Simulation summary

cubic P1 Pt1 Ra1 in P2₁3, (201) face; r2SCAN meta-GGA; vacuum work function 2.80 eV